Calculated properties

Ba2NiHg (R3m) by r2SCAN meta-GGA -> DOS near EF (about ±0.2 eV) 0.852 states/eV per atom, mean magnitude of the group velocity on the Fermi surface 3.063 10⁵ m/s
BaZrAs2 (P63/mmc) by DFT (PBEsol) -> DOS near EF (about ±0.2 eV) 0.207 states/eV per atom, modulus of rigidity (Hill average) 37.78 GPa, Hill-averaged Young's modulus 95.84 GPa, elastic stiffness c11 98.88 GPa, elastic stiffness c12 45.05 GPa, elastic stiffness c13 53.05 GPa
ScTi2RuN (I4/mcm) by rev-vdW-DF2 -> DOS near EF (about ±0.2 eV) 0.942 states/eV per atom
ZrAu3 (I4/mmm) by HISS -> DOS near EF (about ±0.2 eV) 0.435 states/eV per atom, mean magnitude of the group velocity on the Fermi surface 6.698 10⁵ m/s
InGa3NAs3 (Pm), (010) biaxial strain, ε∥ = +3%, ε⊥ = 0 by DFT (PBEsol) -> DOS near EF (about ±0.2 eV) 0.083 states/eV per atom, ΔE vs. the undeformed cell 20.75 meV atom⁻¹, average in-plane stress (tensile positive) 5.031 GPa
PdAl (P213), [110], [001] shear strain component = +2.25% by SCAN -> DOS near EF (about ±0.2 eV) 0.251 states/eV per atom
MgWRh2 (P4/mmm), +4.5% biaxial strain in the (100) plane, other dimensions held by HSE06 hybrid DFT -> DOS near EF (about ±0.2 eV) 0.528 states/eV per atom, mean magnitude of the group velocity on the Fermi surface 5.957 10⁵ m/s, ΔE vs. the undeformed cell 71.86 meV atom⁻¹, average in-plane stress (tensile positive) 15.08 GPa
HfPd2Mg (P63/mmc) by DFT (PBEsol) -> DOS near EF (about ±0.2 eV) 0.594 states/eV per atom, modulus of rigidity (Hill average) 42.05 GPa, Hill-averaged Young's modulus 114.5 GPa, elastic stiffness c11 195.4 GPa, elastic stiffness c12 100.4 GPa, elastic stiffness c13 104.4 GPa
In5N4P (R3m), -2.25% strain along the [0001] axis, no transverse cell relaxation by r²SCAN-L -> DOS near EF (about ±0.2 eV) 0.069 states/eV per atom
La2YO3 (P-3m1), (0001) biaxial strain, ε∥ = +2.4%, ε⊥ = 0 by r2SCAN meta-GGA -> DOS near EF (about ±0.2 eV) 0.467 states/eV per atom, ΔE vs. the undeformed cell 16.16 meV atom⁻¹, average in-plane stress (tensile positive) 6.425 GPa
Ta2Mo2CN (Imm2) by HSE12s -> DOS near EF (about ±0.2 eV) 0.372 states/eV per atom
La3AuGa2 (P4/mmm) by r2SCAN meta-GGA (remark: doubtful) -> DOS near EF (about ±0.2 eV) 0.850 states/eV per atom
LaAu2ZnGa2 (P-3m1) by r²SCAN+D3(BJ) -> DOS near EF (about ±0.2 eV) 0.433 states/eV per atom, intraband plasma frequency ωp (isotropic average) 5.108 eV, ab-plane unscreened plasma frequency 5.551 eV, Drude ħω_p (c-axis component) 4.077 eV, ρ × λ (directional average) 13.01 10⁻¹⁶ Ω m², product of resistivity and electron mean free path in the ab plane 11.65 10⁻¹⁶ Ω m²
CsSrSb2As2 (Pm) by HSE06 hybrid DFT -> DOS near EF (about ±0.2 eV) 0.237 states/eV per atom
WRu2Ag (Cmcm), on the lattice of WRu2Ir by r²SCAN+SOC -> DOS near EF (about ±0.2 eV) 0.875 states/eV per atom
La2GaSi3 (Pmm2) by HISS+SOC (remark: doubtful: differences from other cells or methods may come from unequal k-meshes, smearings or other settings) -> DOS near EF (about ±0.2 eV) 0.382 states/eV per atom
Ca3AlO (Pm-3m), +1% strain along the [110] axis, no transverse cell relaxation by HSE03 -> DOS near EF (about ±0.2 eV) 0.542 states/eV per atom, ΔE vs. the undeformed cell 0.816 meV atom⁻¹, uniaxial stress (tension positive) 1.128 GPa
Y2Sc6O (Fm-3m) by DFT (PBEsol) -> DOS near EF (about ±0.2 eV) 1.462 states/eV per atom, modulus of rigidity (Hill average) 10.66 GPa, Hill-averaged Young's modulus 29.90 GPa, elastic stiffness c11 54.26 GPa, elastic stiffness c12 49.78 GPa, elastic stiffness c44 25.78 GPa
ZnHf4InC2 (P-6m2), in the MgHf4InC2 lattice by HSE06 hybrid DFT -> DOS near EF (about ±0.2 eV) 0.339 states/eV per atom
CaMgAu2 (P4/mmm), [100], [001] shear strain component = +2.4% by HISS -> DOS near EF (about ±0.2 eV) 0.333 states/eV per atom, mean magnitude of the group velocity on the Fermi surface 9.304 10⁵ m/s, ΔE vs. the undeformed cell 0.984 meV atom⁻¹, shear stress 0.619 GPa
CaLa2AuAl3Ge2 (Amm2) by DFT (PBEsol) -> DOS near EF (about ±0.2 eV) 0.444 states/eV per atom, modulus of rigidity (Hill average) 40.63 GPa, Hill-averaged Young's modulus 102.7 GPa, ν_VRH 0.264, vL (polycrystal) 4.497 km s⁻¹, transverse sound velocity vt of the polycrystalline aggregate 2.547 km s⁻¹
PtNi5 (P-6m2) by HSEsol -> DOS near EF (about ±0.2 eV) 0.436 states/eV per atom, spin polarization near the Fermi level -42.35 %, highest spin magnetic moment among all atomic sites 1.249 μB
δ-Al3Ni2, [0001], [11-20] shear strain component = +1.5% by vdW-DF2 -> DOS near EF (about ±0.2 eV) 0.272 states/eV per atom, ΔE vs. the undeformed cell 0.767 meV atom⁻¹, shear stress 1.123 GPa
HfZn2Ge (P4/mmm) by HSE06 hybrid DFT -> DOS near EF (about ±0.2 eV) 0.324 states/eV per atom, mean magnitude of the group velocity on the Fermi surface 7.725 10⁵ m/s, modulus of rigidity (Hill average) 59.99 GPa, Hill-averaged Young's modulus 151.9 GPa, elastic stiffness c11 200.7 GPa, elastic stiffness c12 78.30 GPa